Calculations on the aqueous cleavage of the B-O bond of [B(OH)F2-OSiH3]⁻ (a cluster model of borosilicate glass) by acid hydrolysis with H3O⁺ (3 further explicit waters, etchant at 1 mol/L, dissociative path) with ωB97M-V/C-PCM//B3LYP-D4 (remark: this method missed its lab check; the change with temperature is unreliable; rough, as its top isn't a saddle) yield a log10 k (Eyring, per bond, k in s⁻¹, 80 °C, 1 M etchant) of 6.2 and a log10 k (Eyring, per bond, k in s⁻¹, 160 °C, 1 M etchant) of 5.8.
With r²SCAN-D4/SMD//B3LYP-D4, we obtain for the aqueous cleavage of the B-O bond of [B(OH)3-OSiH3]⁻ (a cluster model of borosilicate glass) by water (helped by H3PO4) (3 further explicit waters, etchant at 1 mol/L, dissociative path) (remark: this method missed its lab check; the change with temperature is unreliable) a log10 k (Eyring, per bond, k in s⁻¹, 80 °C, 1 M etchant) of 6.1 and a log10 k (Eyring, per bond, k in s⁻¹, 160 °C, 1 M etchant) of 7.2.
With LC-ωPBE-D3(BJ)/SMD//B3LYP-D4, we obtain for aqueous-phase scission of the yttrium–oxygen bond in YF2(H2O)-OY(OH)2(H2O) (a molecular model for Y2O3) by H2O2 (whose oxygen–oxygen bond stays intact) (3 additional explicit H₂O, etchant at 1 mol L⁻¹, path starting with binding of the new group at the metal center) (remark: this method missed its lab check; the change with temperature is unreliable; the metal has fewer neighbors than in many solids, so may react far more easily than its film; the metal may hold too few waters; ωB97M-V's barriers on metals are below measured ones; forms with a further bridge, which can be much lower, were left out) a log10 k (Eyring, per bond, k in s⁻¹, 80 °C, 1 M etchant) of 7.0.
With PBE0-D3(BJ)/SMD//B3LYP-D4, we obtain for the aqueous-phase Ge–O bond-breaking reaction between HF and GeH3-OH (explicit solvation by 3 further H2O, 1 mol dm⁻³ etchant, by an associative mechanism) (remark: this method missed its lab check; the change with temperature is unreliable) a log10 k (Eyring, per bond, k in s⁻¹, 80 °C, 1 M etchant) of 2.4.
With ωB97M-V/C-PCM//B3LYP-D4, we obtain for the splitting of the silicon model compound Si(OH)3-SiH3 at the Si-Si bond by HF in water (explicit solvation by 2 further H2O, 1 mol dm⁻³ etchant, by an associative mechanism) (remark: this method missed its lab check; the change with temperature is unreliable) a log10 k (Eyring, per bond, k in s⁻¹, 80 °C, 1 M etchant) of -2.9.
With r²SCAN-D4/SMD//B3LYP-D4, we obtain for the aqueous Sn(OH)2F-OSn(OH)3 + F⁻ reaction (Sn–O cleavage, SnO2 cluster model) (3 additional explicit H₂O, etchant at 1 mol L⁻¹, path starting with binding of the new group at the metal center) (remark: this method missed its lab check; the change with temperature is unreliable; the metal has fewer neighbors than in many solids, so may react far more easily than its film; the metal may hold too few waters; ωB97M-V's barriers on metals are below measured ones; forms with a further bridge, which can be much lower, were left out) a log10 k (Eyring, per bond, k in s⁻¹, 80 °C, 1 M etchant) of 4.6.
With ωB97M-V/C-PCM//B3LYP-D4, we obtain for H3PO4-mediated Si–O bond scission in aqueous Si(OH)3-OHf(OH)3 (a molecular model of hafnium silicate) (explicit solvation by 3 further H2O, 1 mol dm⁻³ etchant, by an associative mechanism) (remark: this method missed its lab check; the change with temperature is unreliable; the metal has fewer neighbors than in many solids, so may react far more easily than its film; the metal may hold too few waters; forms with a further bridge, which can be much lower, were left out) a log10 k (Eyring, per bond, k in s⁻¹, 80 °C, 1 M etchant) of 4.2 and a log10 k (Eyring, per bond, k in s⁻¹, 160 °C, 1 M etchant) of 5.6.
With ωB97M-V/C-PCM//B3LYP-D4, we obtain for the aqueous cleavage of the Ge-Si bond of Ge(OSiH3)3-SiH3 (a cluster model of SiGe under its native oxide) by water (3 further explicit waters, in pure water, direct path with no adduct) (remark: this method missed its lab check; the change with temperature is unreliable; ωB97M-V's barriers for Ge and SiGe are far above those from measured etch rates) a per-bond log10 TST rate (rate in s⁻¹) in water alone at T = 80 °C of -17.0 and a per-bond log10 TST rate (rate in s⁻¹) in water alone at T = 160 °C of -13.1.
Calculations on Si–O bond cleavage in Si(OH)3-OSi(OH)3 (a cluster model of SiO2) by NH3 in aqueous solution (explicit solvation by 3 further H2O, 1 mol dm⁻³ etchant, by an associative mechanism) with r²SCAN-D4/SMD//B3LYP-D4 (remark: this method missed its lab check; the change with temperature is unreliable) yield a log10 k (Eyring, per bond, k in s⁻¹, 80 °C, 1 M etchant) of -1.7.
With r²SCAN-D4/SMD//B3LYP-D4, we obtain for aqueous Ti-O scission with HF2⁻ as the etching species (TiF3-OTi(OH)3 cluster for TiO2) (3 additional explicit H₂O, etchant at 1 mol L⁻¹, path starting with binding of the new group at the metal center) (remark: this method missed its lab check; the change with temperature is unreliable; the metal has fewer neighbors than in many solids, so may react far more easily than its film; the metal may hold too few waters; ωB97M-V's barriers on metals are below measured ones; forms with a further bridge, which can be much lower, were left out) a log10 k (Eyring, per bond, k in s⁻¹, 80 °C, 1 M etchant) of 6.6.
With ωB97M-V/C-PCM//B3LYP-D4, we obtain for the aqueous cleavage of the Nb-N bond of NbO(OH)2-NHNbO(OH)2 (a cluster model of the oxidised surface of a nitride of Nb) by water (3 further explicit waters, in pure water, hydrolysis) (remark: this method missed its lab check; the change with temperature is unreliable; the metal has fewer neighbors than in many solids, so may react far more easily than its film; the metal may hold too few waters; ωB97M-V's barriers on metals are below measured ones; forms with a further bridge, which can be much lower, were left out) a per-bond log10 TST rate (rate in s⁻¹) in water alone at T = 80 °C of 8.8 and a per-bond log10 TST rate (rate in s⁻¹) in water alone at T = 160 °C of 9.7.
Calculations on the splitting of the silicon model compound Si(OH)3-SiH3 at the Si-Si bond by NH3 in water (explicit solvation by 3 further H2O, 1 mol dm⁻³ etchant, by an associative mechanism) with r²SCAN-D4/SMD//B3LYP-D4 (remark: this method missed its lab check; the change with temperature is unreliable) yield a log10 k (Eyring, per bond, k in s⁻¹, 80 °C, 1 M etchant) of -3.0.
Calculations on the aqueous cleavage of the Si-O bond of Si(OH)3-OSiH3 (a cluster model of SiO2) by acid hydrolysis with H3O⁺ (1 further explicit water, etchant at 1 mol/L, associative path) with r²SCAN-D4/SMD//B3LYP-D4 (remark: this method missed its lab check; the change with temperature is unreliable; with so few waters the separated reactants lie too high, so the etchant seems too reactive) yield a log10 k (Eyring, per bond, k in s⁻¹, 80 °C, 1 M etchant) of -0.3 and a log10 k (Eyring, per bond, k in s⁻¹, 160 °C, 1 M etchant) of 0.7.
With ωB97M-V/C-PCM//B3LYP-D4, we obtain for aqueous Ge-Si scission with OH⁻ as the etching species (GeH(OH)2-SiH3 cluster for SiGe) (explicit solvation by 3 further H2O, 1 mol dm⁻³ etchant, by an associative mechanism) (remark: this method missed its lab check; the change with temperature is unreliable; ωB97M-V's barriers for Ge and SiGe are far above those from measured etch rates) a log10 k (Eyring, per bond, k in s⁻¹, 80 °C, 1 M etchant) of 0.8.
Calculations on the aqueous cleavage of the Si-O bond of Si(OSi(OH)3)2F-OSi(OH)3 (a cluster model of SiO2) by acid hydrolysis with H3O⁺ (explicit solvation by 3 further H2O, 1 mol dm⁻³ etchant, by an associative mechanism) with ωB97M-V/C-PCM//B3LYP-D4 (remark: this method missed its lab check; the change with temperature is unreliable; probably too high, as the hydronium must stay beside the bond) yield a log10 k (Eyring, per bond, k in s⁻¹, 80 °C, 1 M etchant) of -2.6 and a log10 k (Eyring, per bond, k in s⁻¹, 160 °C, 1 M etchant) of -1.7.
With DLPNO-CCSD(T)/CBS//B3LYP-D4 plus ωB97M-V/SMD solvation, we obtain for the aqueous cleavage of the Si-H bond of SiH(SiH3)2-H (a cluster model of silicon) by HF2⁻ with NH4⁺ (associative mechanism, 3 additional explicit waters, preformed etchant complex at 1 mol/L) (remark: this method missed its lab check; the change with temperature is unreliable) a log10 of the per-bond transition state theory rate in s⁻¹ at 80 °C with 1 M preformed etchant complex of -2.5.
Calculations on the aqueous cleavage of the Si-O bond of Si(C3H7)(OH)2-OSiH3 (a cluster model of a low-k film or a silane's monolayer) by HF with H3O⁺ (associative mechanism, 3 additional explicit waters, preformed etchant complex at 1 mol/L) with LC-ωPBE-D3(BJ)/SMD//B3LYP-D4 (remark: this method missed its lab check; the change with temperature is unreliable) yield a log10 of the per-bond transition state theory rate in s⁻¹ at 80 °C with 1 M preformed etchant complex of 0.5.
Calculations on the aqueous oxidation of the Si-Si bond of SiH-Si across the dimer of a nine-atom cage cut from Si(100) and capped with H (a cluster model of silicon) by HO2⁻ (3 further explicit waters, etchant at 1 mol/L, multistep oxidation) with ωB97M-V/C-PCM//B3LYP-D4 (remark: this method missed its lab check; the change with temperature is unreliable) yield a log10 k (Eyring, per bond, k in s⁻¹, 80 °C, 1 M etchant) of 5.5.
With PBE0-D3(BJ)/SMD//B3LYP-D4, we obtain for the breaking of the Si–C bond in Si(OH)3-CH2SiH3 (model cluster for SiC or SiCO) by aqueous HF (microsolvated by 4 additional H2O, c(etchant) = 1 mol/L, dissociative path) (remark: this method missed its lab check; the change with temperature is unreliable) a log10 k (Eyring, per bond, k in s⁻¹, 80 °C, 1 M etchant) of -11.2.
Calculations on the aqueous cleavage of the Si-O bond of Si(OSi(OH)3)F2-OSi(OH)3 (a cluster model of SiO2) by HF (explicit solvation by 3 further H2O, 1 mol dm⁻³ etchant, by an associative mechanism) with LC-ωPBE-D3(BJ)/SMD//B3LYP-D4 (remark: this method missed its lab check; the change with temperature is unreliable) yield a log10 k (Eyring, per bond, k in s⁻¹, 80 °C, 1 M etchant) of 5.2.
With r²SCAN-D4/SMD//B3LYP-D4, we obtain for neutral Si–Ge bond hydrolysis in SiH2(OH)–Ge(GeH3)3 (SiGe cluster model) in water (neat H₂O, direct path not via an adduct, 3 added explicit H₂O) (remark: this method missed its lab check; the change with temperature is unreliable; ωB97M-V's barriers for Ge and SiGe are far above those from measured etch rates) a per-bond log10 TST rate (rate in s⁻¹) in water alone at T = 80 °C of 2.9 and a per-bond log10 TST rate (rate in s⁻¹) in water alone at T = 160 °C of 3.2.
Calculations on the aqueous cleavage of the In-O bond of In(OH)2(H2O)-OZn(OH)(H2O)2 (a cluster model of an oxide of In, Ga, Zn or Sn, such as IGZO or ITO) by HCl (route starting with metal binding of the new group, in 1 M pre-associated etchant with 3 extra explicit solvent waters) with r²SCAN-D4/SMD//B3LYP-D4 (remark: this method missed its lab check; the change with temperature is unreliable; the metal has fewer neighbors than in many solids, so may react far more easily than its film; the metal may hold too few waters; ωB97M-V's barriers on metals are below measured ones; forms with a further bridge, which can be much lower, were left out) yield a log10 of the per-bond transition state theory rate in s⁻¹ at 80 °C with 1 M preformed etchant complex of 7.9.
Calculations on the aqueous cleavage of the B-O bond of [B(OH)F2-OSiH3]⁻ (a cluster model of borosilicate glass) by OH⁻ (3 further explicit waters, etchant at 1 mol/L, dissociative path) with PBE0-D3(BJ)/SMD//B3LYP-D4 (remark: this method missed its lab check; the change with temperature is unreliable; continuum solvation is poor at so high a charge) yield a log10 k (Eyring, per bond, k in s⁻¹, 80 °C, 1 M etchant) of -2.1.
Calculations on the aqueous oxidation of the Si-Si bond of Si(SiH3)F2-SiH3 (a cluster model of silicon) by HOCl (3 further explicit waters, etchant at 1 mol/L, multistep oxidation) with DLPNO-CCSD(T)/CBS//B3LYP-D4 plus ωB97M-V/SMD solvation (remark: this method missed its lab check; the change with temperature is unreliable) yield a log10 k (Eyring, per bond, k in s⁻¹, 80 °C, 1 M etchant) of 1.2.